- low-temperature 4H-SrMnO₃: r2SCAN+U (remark: has imaginary modes) highest phonon frequency 816 cm-1